First-principles data

Q: What does PBEsol0 give for HfSn2S4Se2 [Cm] (+1.2% biaxial strain in the (001) plane)?
A: The calculated band gap is 1.76 eV.

Task: estimate the DFT-r2SCAN result for Rb2TeS2F4 [C2/m, #12].
Answer: highest zone-center phonon frequency of the computed cell 476.1 cm^-1

Q: What does PET-MAD-S 1.6 (machine-learned potential) give for Pb3SiGe4 [Amm2, #38]?
A: The G_VRH is 21.63 GPa, the E_VRH is 56.64 GPa, the ν_VRH is 0.309, the longitudinal wave velocity of the polycrystalline aggregate is 3.422 km/s, the polycrystalline transverse sound velocity is 1.798 km/s and the θ_D from the mean sound velocity is 194.5 K.

Q: What does DFT-PBEsol give for Cd5LiPd2 [Cmmm, #65]?
A: The calculated band gap is 0.00 eV.

Task: estimate the DFT-HSE06 result for Au2Nb5Ta3 [Amm2, #38] (pressure: 8 GPa).
Answer: V/N 17.0 Å3/atom

Q: What does PET-OMAD-S (machine-learned potential) give for LaCaSbTe [R3m, #160]?
A: The bulk modulus B_0 is 41 GPa.

Task: estimate the DFT-r2SCAN result for Zn4SeS3Cl4 [P1, #1].
Answer: V/N 23.2 Å3/atom

Q: What does optPBE-vdW give for CoFeSrSi2 [F222, #22]?
A: The calculated band gap is 0.00 eV.